DFT results

formula & symmetry & case & functional & remark & result \\
\hline
F-terminated α-cristobalite SiO₂(101) (4.9 F nm⁻²) & - & etch step (*O)SiF3 + HF(g) + HF(g) → *OH + HF(g) + SiF4(g) (HF breaking the last Si-O back bond, with a second HF as the proton's relay; once the site has reacted with 2 HF), simulation box with 1.63 nm² in-plane area & HSE06-D3(BJ)//r²SCAN+rVV10 with a ωB97M-V cluster correction & not checked against measurements & reaction energy ΔE_r (free reactants → free products) -0.04 eV; adsorbed product complex energy with respect to the isolated reactants -0.68 eV; E(both gaseous products desorbed) − E(both adsorbed) 0.64 eV \\
amorphous oxide of In and Ga in the atomic ratio 1:1 & - & O atom (bonded to 3 In; to 4 In without the defect; 3.94 Å from the defect) at interstitial H (charge -1; as a hydroxyl; nearest metals In at 2.7 Å, In at 2.7 Å, Ga at 2.9 Å, In at 3.0 Å and In at 3.0 Å) & LAK on r²SCAN geometries & such values missed their lab check; a learned potential made the glass; metals trap two of the electrons, and in HSE06 such forms are almost never as stable as charge +1; the sign means little, as η is near 1 & electric quadrupole coupling constant C_Q of the O-17 nucleus -2.91 MHz \\
the second transition state in the aqueous cleavage of the Si-N bond of Si(OH)3-NHBH2 (a cluster model of SiBN) by water & - & 3 further explicit waters, in pure water, associative path; at this point: Si-N breaks and H transfer & ωB97M-V/SMD//B3LYP-D4 & - & Si-N Wiberg bond order (bond to the leaving group) 0.47; charge of the central Si in Knizia's intrinsic atomic orbital scheme 1.85 e; charge of the departing N atom in the intrinsic atomic orbital basis -0.92 e \\
bare (0001)-oriented ruthenium surface & - & C atom (bonded to O, and to Ru of the surface) of intact adsorbed CO, coverage = 0.99/nm2 & PBEsol ΔSCF on r²SCAN+rVV10 geometries & - & C 1s binding energy (referenced to the Fermi level, calibrated to one measured line) 285.64 eV \\
CH₂OH(ads) → CHOH(ads) + H(ads) on the Mo(110) surface & - & - & optB88-vdW//rev-vdW-DF2 & the same calculation in rev-vdW-DF2 missed its lab check & activation energy from the adsorbed reactant 0.66 eV \\
4H-silicon carbide & - & In substituting for Si (In_Si), 4H, hex. Si site, net charge -1, 1E+20 defects/cc, excl. free-carrier scattering, orientation avg. & PBEsol (partly with r²SCAN force constants) + T-matrix and Boltzmann transport & the same calculation in r2SCAN missed its lab check on dopants that give free carriers; from a small supercell, whose images affect the defect strongly & lattice thermal conductivity at 300 K with defect scattering from the mass difference only 164 W m-1 K-1 \\
Rb–Cd pair (neutral atoms, isolated) & - & lowest-energy electronic solution found, classical scattering integral over the repulsive part of the pair potential, energy as E_CM & scalar-relativistic PBE0 & not checked against measurements & MTCS at 100 eV 5.02 Å²; MTCS at 300 eV 3.13 Å²; MTCS at 1000 eV 1.77 Å²; MTCS at 3000 eV 0.924 Å² \\
[Ru(C₂O₄)₂(H₂O)₂]- (solvent: water) & - & octahedral, doublet, ligand bound by 4 carboxyl O; ligand, in any protonation state: oxalate & B3LYP-D4/C-PCM with no outer waters & - & shortest Ru–O(carboxyl) bond length 2.011 Å; Ru–O(ligand carboxyl) bond length (max.) 2.049 Å; Ru–O distance to the aqua ligand 2.096 Å \\
m-HfO₂ (100) slab in vacuum (P21/c, 12 cation layers) & - & bare surfaces & r²SCAN+rVV10 & not checked against measurements & ⟨d_bond⟩ in cation layer 1 from the surface (both faces averaged) 2.074 Å; ⟨d_bond⟩ in cation layer 2 from the surface (both faces averaged) 2.121 Å; ⟨d_bond⟩ in cation layer 3 from the surface (both faces averaged) 2.126 Å; ⟨d_bond⟩ in cation layer 4 from the surface (both faces averaged) 2.125 Å; ⟨d_bond⟩ in cation layer 5 from the surface (both faces averaged) 2.125 Å; ⟨d_bond⟩ in cation layer 6 from the surface (both faces averaged) 2.125 Å \\
Sc2Os5B4 & Pbam & r2SCAN structure, axes c < a < b & LAK + Boltzmann transport with a constant relaxation time & the same calculation in r2SCAN missed its lab check on Hall coefficients for a constant mean free path; so anisotropic that a polycrystal's value can lie far from the mean & 295 K ordinary Hall coeff. (low field, B along a, − for electrons, + for holes) 7.38 ×10⁻¹⁰ m³/C; 295 K ordinary Hall coeff. (low field, B along b, − for electrons, + for holes) -45.8 ×10⁻¹⁰ m³/C; low-field ordinary Hall coefficient R_H at 295 K for B ∥ c -21.8 ×10⁻¹⁰ m³/C; orientationally averaged weak-field ordinary Hall coefficient at 295 K -20.1 ×10⁻¹⁰ m³/C \\
protonolysis reaction GeCl₄(g) + CH₃OH(g) → GeCl₃OCH₃(g) + HCl(g) & - & - & PBE0-D3(BJ)//ωB97X-D3(BJ) & - & reaction enthalpy ΔH_r (298 K) 21.2 kJ/mol \\
the reaction PF* → F* + P* on Ni/Si-terminated NiSi(111) & - & - & harmonic transition-state theory on optB88-vdW//rev-vdW-DF2 & the same calculation in rev-vdW-DF2 missed its lab check on barriers & log10(k_f/s⁻¹) at 200 °C 8.8; log10(k_f/s⁻¹) at 300 °C 9.4; log10(k_f/s⁻¹) at 400 °C 9.9; lg(k_rev/s⁻¹) at 300 °C, site-normalised, unit coverages -5.8 \\
N on O's site in amorphous In-Zn oxide (In:Zn = 5:1) & - & at an O site originally bonded to In at 2.04 Å, In at 2.07 Å, In at 2.11 Å, Fermi level at the conduction band minimum, against ½N2 and ½O2 & DD-PBE0 & a learned potential made the glass; not checked against measurements, and a related check on crystals missed; one site in one model & E_f (q = +1) 4.91 eV; E_f (q = -1) 4.57 eV \\
gas-phase reaction SiH3(NEtMe) → SiH3(NHMe) + C2H4 & - & - & PBE0-D3(BJ) & not checked against measurements & ΔrH(298 K) 90.7 kJ/mol; ΔS of reaction at T = 298 K and p = 1 bar 164 J/(mol K) \\
Al3Sc & Pm-3m & B trapped at a vacancy of Al, B next to 4 Al and 4 Sc, including the vacancy's formation, B taken from α-rhombohedral B, removed Al referred to the pure element & PBEsol on rescaled r²SCAN geometries & not checked against measurements & solution energy without ZPE correction 2.29 eV \\
CH₂CCHCH(ads) → CH₂CCHC(ads) + H(ads) on the Ir(111) surface & - & - & RPBE//rev-vdW-DF2 & not checked against measurements & ΔE_rxn (species adsorbed separately) 0.04 eV \\
gas-phase reaction ZnCl(NHEt) → ZnCl(NH2) + C2H4 & - & - & CCSD(T)//PBE0-D3(BJ) & not checked against measurements & enthalpy of activation at 298 K (one step) 270.9 kJ/mol \\
Ne–Zn pair (neutral atoms, isolated) & - & lowest-energy state found, zero impact parameter, as a function of c.m. collision energy & scalar-relativistic PBE0 & not checked against measurements & distance of closest approach at 1000 eV 0.4179 Å; distance of closest approach at 3000 eV 0.2741 Å \\
Mn–Sn pair (neutral atoms, isolated) & - & lowest-energy spin-unrestricted solution found & scalar-relativistic r²SCAN & - & net number of unpaired spins at a separation of 0.8 Å 1; net number of unpaired spins at a separation of 1 Å 5; net number of unpaired spins at a separation of 1.2 Å 3; net number of unpaired spins at a separation of 1.5 Å 5; net number of unpaired spins at a separation of 1.6 Å 5 \\
rutile TiO₂ with 2 N_O + 1 V_O per 16 f.u. & - & lowest-energy config. found, zero-stress cell, s.g. Cm, ideal-rutile axes a ≤ b, monodomain, const. strain, 0 K & DFT (LDA) & the same calculation in r2SCAN+rVV10 missed its lab check; the cell is polar, so this may be a frozen ferroelectric's response; undoped rutile TiO2 comes out much too soft & smallest principal static dielectric constant ε_s,min 110; principal static dielectric constant ε_2 (ε_1 ≤ ε_2 ≤ ε_3) 194; max. principal static k-value 369 \\
amorphous LaAlO3 & - & reaction La-O + NH3 → La-NH2 + H-O of one molecule with one La-O bond, at one 2.59 Å bond picked as typical, with the attacked La bonded to 7 O, and the leaving O to 1 Al and 3 La at angles of 92°, 99° and 102° to the bond, with the molecule beside it, before it reacts & r²SCAN+rVV10 & a learned potential made the glass; other bonds change too & La–O distance (attacked atom to leaving atom) 2.60 Å; interatomic distance from the attacked La center to the N of the reacting molecule 2.62 Å; internuclear distance r from the transferred H to the N of the attacking molecule 1.03 Å; interatomic distance between the departing O and the migrating H 4.33 Å \\
Al(C2H5)(EtCp) adsorbed on Al-terminated RuAl(100) & - & - & rev-vdW-DF2 & - & net Bader charge of the adsorbate -1.06 e; ΔΦ_ads at an area of 1.61 nm² per adsorbate -0.07 eV; highest unscaled harmonic adsorbate frequency ω_max 3054 cm^-1 \\
polar orthorhombic (Pca21) Hf₀.₅Zr₀.₅O₂ with Sc on 12.5% of the cation sites and compensating vacancies on 3.12% of the O sites & - & σ = 0, Hf₁₄Zr₁₄Sc₄O₆₂ SQS (one configuration), monodomain, direction 1 = longest axis, direction 3 = +P defined from the fluorite structure & r²SCAN+rVV10 & functionals disagree widely & frozen-ion piezoelectric stress coefficient e33 0.50 C/m²; ionic contribution to the piezoelectric coefficient e33 -0.55 C/m² \\
polar orthorhombic (Pca21) Hf₀.₅Zr₀.₅O₂ with Y on 12.5% of the cation sites and compensating vacancies on 3.12% of the O sites & - & stress-free, one Hf₁₄Zr₁₄Y₄O₆₂ SQS, homogeneous ferroelectric reversal, oxygen shifting across the cation planes via the Pbcm phase & DFT-r2SCAN & the same calculation in r2SCAN+rVV10 missed its lab check; real films switch at far lower fields & intrinsic E_c from the steepest slope of the path (forward) 22.1 MV/cm; intrinsic coercive field from max. dE/dP along the path, backward switching 29.7 MV/cm \\
zirconium diboride & P6/mmm & diffusion of interstitial H & DFT-r2SCAN & not checked against measurements & E_m in the (001) plane (w/o ZPE) 0.50 eV; migration energy E_m within the (001) plane including zero-point energy 0.46 eV \\
oxidation of the germanium model compound Ge(GeH₃)F₂–GeH₃ at its Ge–Ge bond with AcOOH in water & - & 3 extra explicit H2O, [etchant] = 1 M, multistep oxidation pathway & LC-ωPBE-D3(BJ)/SMD//B3LYP-D4 & this method missed its lab check; ωB97M-V's barriers for Ge and SiGe are far above those from measured etch rates & effective activation Gibbs energy at 25 °C (maximum rise above the lowest preceding minimum, reactants included) 131.9 kJ/mol; log10 of the per-bond transition state theory rate in s⁻¹ at 25 °C in 1 M etchant -10.3 \\
Ru(0001), with a full layer of H in fcc hollows versus amorphous SiO2 with 4.1 OH per nm² & - & initial uptake of HfCl4 after the inhibitor (dimethylamino)trimethylsilane (100 Pa; a layer with a one-molecule gap in each cell wherever it stays), P_prec = 10 Pa & transition-state theory on r²SCAN+rVV10 (no better than guessing on published processes) & this method missed its lab check on sticking probabilities; first steps on ideal surfaces, not a film's selectivity; one patch of a glass that a learned potential made; the limits are for a further step that takes 1 s or no time; the slab has a lower form; this approach missed its lab check on selectivity; uptake on SiO2 may be too high & lower limit of log10 of the uptake rate on H-covered Ru over that on SiO2 (150 °C) -13.8; lower limit of log10 of the uptake rate on H-covered Ru over that on SiO2 (250 °C) -13.6; upper limit of log10 of the uptake rate on H-covered Ru over that on SiO2 (150 °C) -9.5; upper limit of log10 of the uptake rate on H-covered Ru over that on SiO2 (250 °C) -7.7 \\
gas-phase abstraction pathway from MoO₂Br₂ + SiCl₃ to MoO₂Br + SiBrCl₃ & - & - & transition-state theory with Eckart tunneling on ωB97M-V//ωB97X-D3(BJ) & not checked against measurements; overstated, as the saddle lies below the reactants & log₁₀ of the second-order rate constant (cm³ molecule⁻¹ s⁻¹) in the infinite-pressure limit at 100 °C -13.6; log₁₀ of the second-order rate constant (cm³ molecule⁻¹ s⁻¹) in the infinite-pressure limit at 200 °C -14.0; log₁₀ of the second-order rate constant (cm³ molecule⁻¹ s⁻¹) in the infinite-pressure limit at 300 °C -14.2; log₁₀ of the second-order rate constant (cm³ molecule⁻¹ s⁻¹) in the infinite-pressure limit at 400 °C -14.3 \\
wurtzite GaN with La on 8.33% of the cation sites & - & (0001) film at -2% biaxial strain, one quasi-random Ga44La4N48 cell & DFT-PBEsol & not checked against measurements & cell parameter a 3.188 Å; c-axis length 5.322 Å \\
gas-phase dissociative electron attachment e⁻ + MoF5(NHtBu) → MoF4(NHtBu) + F⁻ & - & - & r²SCAN-D4//ωB97X-D3(BJ) & not checked against measurements & thermodynamic threshold energy at 0 K 0.37 eV \\
one Ne atom on free-standing graphene with a six-atom hole (one ring) & - & - & RPBE-D3(0) on r²SCAN+rVV10 geometries & r2SCAN+rVV10 missed its lab check on the few such cases measured; partly strain, at r2SCAN+rVV10's lattice constant & saddle-point energy for passage through the sheet, referenced to the gas phase 0.173 eV; through-plane migration barrier (physisorbed state → TS) 0.218 eV \\
gaseous NiCl2(PH3) & - & name: dichloro(phosphine)nickel & r²SCAN-D4//ωB97X-D3(BJ) & the singlet is spin-contaminated, so the true gap may differ much & E(singlet) − E(triplet) 0.17 eV \\